At the ωB97M-V//ωB97X-D3(BJ) level, the gas-phase dissociative ionization e⁻ + nBu → 1-C4H8⁺ + H + 2 e⁻ (parent molecule: butyl radical) (remark: not checked against measurements) shows an Eth (thermochemical, 0 K) of 10.69 eV. According to CCSD(T)//ωB97X-D3(BJ), the gas-phase dissociative electron attachment e⁻ + Ru(allyl)(CO) → Ru(CO) + allyl⁻ (remark: not checked against measurements; some of this molecule's thresholds have a large triples correction) has an Eth (thermochemical, 0 K) of 2.54 eV.